Computed values

TiS (titanium monosulphide) [P6₃/mmc], (10-10)-oriented surface, 8.3 Å film by LDA -> mean distance to the nearest neighbour 2.361 Å, distance between the film's outermost nuclei 7.368 Å, shortest distance between two atoms 2.306 Å
Ag₂CuPd₃Sn₂ [Pmm2], As replacing Sn (site 1 of 2), 25% As by PBEsol -> density of states within about 0.4 eV of the Fermi level 0.409 states/eV per atom
As₂S₄Sb₂SeTe, nanosheet by HSE06@PBE (remark: doubtful) -> electron affinity 4.61 eV
NNbTa [P31m], Sb replacing Ta, 16.7% Sb by PBEsol -> density of states within about 0.4 eV of the Fermi level 0.396 states/eV per atom